CaCd₂O₄Zn [P4̄2m] by HSEsol (remark: doubtful: it includes the strain energy of another functional's geometry) -> ZnCd₃O₄–Ca₃ZnO₄ mixing energy (P4̄3m endmembers as reference) -22.41 meV atom⁻¹